Calculated properties

At the r2SCAN meta-GGA level, monolayer Pb2STe in the SnS structure, Pb and S on top, Pb and Te at the bottom (structural relaxation initialized in a polar state) (remark: not checked against measurements) shows a lattice parameter (armchair) of 4.645 Å, a lattice constant along the zigzag direction of 4.418 Å, a thickness measured from the bottom atomic plane to the top atomic plane of 2.97 Å, an armchair component of the polar cation displacement of 0.312 Å, an in-plane 2D electric polarization of 193 pC/m and a step in the planar-averaged electrostatic potential, upper vacuum minus lower of 0.237 V.